Computed values

Task: estimate the PET-OMat-S (machine-learned potential) result for a neutral Nb interstitial in TaNb3C4 (P-6m2) (32-atom cell, from the pure elements).
Answer: defect formation energy 3.54 eV

Q: What does DFT-PBEsol give for a (11-20)-oriented film of ordered Mg₀.₂Zn₀.₈S (about 8 Å thick (on the ordered crystal's own axes))?
A: The theoretical band gap is 2.54 eV.

Q: What does DFT-PBE give for a Sb dopant on a Si site in beta-silicon nitride (1 in 12) (remark: doubtful)?
A: The net spin moment of the cell is 0.333 μB and the largest spin moment on one atom is 0.091 μB.

Measurements on Bi (phase not stated) find a mean surface energy of 0.501 J/m² (509 to 518 K).
Q: What does DFT-PBEsol give for the (0001) surface of rhombohedral Bi (R-3m) (19.2 Å film) (remark: doubtful: it includes the strain energy of another functional's geometry)?
A: The surface energy is 0.28 J/m².

Task: estimate the PBE+D3(BJ) result for the (0001) surface of InAlTe₃ (indium aluminum telluride) (R-3) (19.5 Å film) (remark: doubtful: it includes the strain energy of another functional's geometry).
Answer: surface energy 0.22 J/m²

Task: estimate the EAM (force field) result for TaNiAl₂ intermetallic (I-4m2) (remark: doubtful: it relaxed to a cell whose proportions differ from the given one's by over 8%; without LO-TO splitting).
Answer: top optical phonon 312 cm⁻¹

Q: What does AM05 give for a Sc dopant on a Sr site in Sr₂TiNbO₆ (strontium titanium niobium oxide) (I4/m) (1 in 6)?
A: The density of states within about 0.4 eV of the Fermi level is 0.301 states/eV per atom.

Q: What does PBEsol+D3(BJ) give for the CdHgSeTe(11-20) surface (P3m1) (9.1 Å film)?
A: The theoretical smallest direct gap is 1.282 eV.

Q: What does DFT-PBE give for a (110)-oriented film of InSb (indium antimonide) (about 9 Å thick)?
A: The theoretical smallest direct gap is 0.707 eV.

Task: estimate the PET-OMat-S (machine-learned potential) result for a neutral Si self-interstitial in CoSi₂ (cobalt disilicide) (R-3m) (under -2.25% of biaxial strain in the (111) plane, 24-atom cell, Si-rich).
Answer: defect formation energy 2.28 eV

As measured, BAs (cubic, F-43m) has a band gap of 2.1 eV (single crystal, (110) face, approximate, interior of cleaved surface, p-type, possible tip-induced band bending, scanning tunnelling spectroscopy).
Q: What does HSE03 give for the cubic boron arsenide(110) surface (11.8 Å film)?
A: The theoretical band gap is 0.73 eV.

Task: estimate the PBE+D3(BJ) result for a neutral Se-on-S antisite (site 1 of 2) in Mo2S2SeTe (P3m1) (under -3% of biaxial strain in the (0001) plane, 24-atom cell, from the pure elements).
Answer: defect formation energy 0.57 eV

Task: estimate the DFT-HSE06 result for a sheet of CrMn2O6.
Answer: theoretical band gap 2.03 eV

Task: estimate the DFT-r2SCAN result for the ordered Ga₀.₅Al₀.₅N(010) surface (Pmc2₁) (5.5 Å film).
Answer: electron affinity 3.40 eV

Q: What does optB86b-vdW give for PtAgCuZn intermetallic (Pmm2)?
A: The density of states within about 0.4 eV of the Fermi level is 0.315 states/eV per atom.

Q: What does DFT-PBE give for a two-dimensional crystal of Sc₃BiSb₄Se₄Te₈?
A: The energy of mixing from BiSbSeTe2 and ScSbSeTe2 as such sheets is -4.914 meV/atom.